Pb2GeCl6 (P21/c) | r²SCAN+rVV10 | formation energy from the elements -1.25 eV atom⁻¹
Sc4Co2Au (R-3m) | r2SCAN | formation energy from the elements -0.32 eV atom⁻¹
Cs2HgTeBr6 (Fm-3m) | r²SCAN+rVV10 | formation energy from the elements -1.07 eV atom⁻¹
Rb3PbPu3S8 (R-3m) | r²SCAN+rVV10 | formation energy from the elements -1.65 eV atom⁻¹
C4H12I4PtS2 (P21/c) | r²SCAN+rVV10 | formation energy from the elements -0.21 eV atom⁻¹
ordered Hf0.5Zr0.5In (P4/mmm) | r2SCAN | formation energy from the elements -0.34 eV atom⁻¹
Rb2Cu2ThTe4 (C2/m) | r²SCAN+rVV10 | formation energy from the elements -1.01 eV atom⁻¹
Cu5ScS4 (Immm) | r2SCAN | formation energy from the elements -0.63 eV atom⁻¹
PuMoF6 (C2/m) | r²SCAN+U | formation energy from the elements -3.41 eV atom⁻¹
Sr2Mg6Al (C2/m) | r2SCAN | formation energy from the elements -0.05 eV atom⁻¹
Ag4Cl3F (Pmmn) | r2SCAN | formation energy from the elements -0.73 eV atom⁻¹
NaIBr3 (P-1) | r²SCAN+rVV10 | formation energy from the elements -0.71 eV atom⁻¹
Sc2GeSb (Cmcm) | r2SCAN | formation energy from the elements -0.94 eV atom⁻¹
Gd2Cu(SeO3)4 (P21/c) | r²SCAN+U | formation energy from the elements -1.78 eV atom⁻¹
Na2PuZr2Te6 (C2/m) | r²SCAN+rVV10 | formation energy from the elements -1.17 eV atom⁻¹
RbMn(PO4)2 (P-1) | r²SCAN+U | formation energy from the elements -2.16 eV atom⁻¹
Rb2KIrO6 (Fm-3m) | r2SCAN | formation energy from the elements -1.11 eV atom⁻¹
RbZnScBr6 (P312) | r²SCAN+rVV10 | formation energy from the elements -1.62 eV atom⁻¹
FePd9Ag2 (P4/mmm) | r2SCAN | formation energy from the elements -0.08 eV atom⁻¹
K2TaCl6 (I4/mmm) | r²SCAN+rVV10 | formation energy from the elements -1.95 eV atom⁻¹ [expt.: K2TaCl6 (phase not stated): formation enthalpy -1648 kJ/mol (single crystal, 298 K)]
Sr2Ni3PdSn4 (P-4m2) | r2SCAN | formation energy from the elements -0.48 eV atom⁻¹
ScMg2Au8 (C2/m) | r2SCAN | formation energy from the elements -0.51 eV atom⁻¹
CmAsS (P21/m) | r2SCAN | formation energy from the elements -1.70 eV atom⁻¹
TaW2Mo8 (C2/m) | r2SCAN | formation energy from the elements -0.05 eV atom⁻¹